## the reaction CCHCHCH(C)O* → CCHCHCHO* + C* on Ru(10-11)
rev-vdW-DF2 results
remark: not checked against measurements
ΔE_rxn (species adsorbed separately): -1.20 eV

## elementary step H2* → 2H* on Mo(110) in the presence of 7.1 CO* per nm², cell cross-section 1.12 nm^2
RPBE//rev-vdW-DF2 results
remark: not checked against measurements
ΔE_rxn (species adsorbed separately): -0.78 eV